We ran PBEsol on r2SCAN+rVV10 geometries on a suspended 7-cation-layer-thick membrane cut parallel to the (100) plane of polar orthorhombic HfO2 (Pmn2_1) (hkl relative to a 3.4 Å × 5.1 Å × 3.8 Å cell, unpassivated) (remark: not checked against measurements; it may have no barrier to the lower form; only metastable) and found that its E_surf (mean of both faces) is 1.86 J/m², its energy with respect to the bulk monoclinic (P21/c) phase is 760.8 meV per cation and its absolute vacuum-level difference between the two surfaces is 0.00 eV. When a freestanding (100)-oriented nonpolar Pbcn Hf0.5Zr0.5O2 thin film with a thickness of 6 cation layers (indexed using lattice parameters 4.9, 5.7 and 5.2 Å, alternating planes of hafnium and zirconium, uptake of 2 H2O per 30 Å² cell on each face) is calculated with r2SCAN on r2SCAN+rVV10 geometries (remark: the same calculation in r2SCAN+rVV10 missed its lab check), the E_surf (mean of both faces, relative to the crystal and free H2O at 0 K) is -0.07 J/m² and the adsorption energy per H2O relative to the bare film (negative if favorable) is -1.947 eV.